## ZrSe (space group #129)
r2SCAN results
total magnetic moment per atom: 0.0 μB per atom

## Rh$_5$Ga$_6$(011) surface (space group #71)
r2SCAN results
WF: 4.2 eV

## ZrTe$_5$ (zirconium pentatelluride) (space group #63)
r2SCAN results
formation energy: -0.6 eV per atom

## Gd$_5$Y$_3$O$_{12}$ (space group #24)
r2SCAN results
elongation of the crystal's equilibrium form: 1
flatness of the equilibrium crystal shape: 1
area fraction of the dominant facet family in the Wulff shape: 99 %
area-weighted mean surface energy from the Wulff construction: 1.032 J m-2
5 nm particle formation energy: -3.636 eV per atom
equilibrium crystal shape (ECS) sphericity Ψ: 0.85